DFT results

Ta2NbMoC4 (space group Cm, no. 8), +0.8% biaxial strain in the (001) plane
functional: PET-OMAD-S (machine-learned potential)
mean atomic volume: 10.9 Å³/atom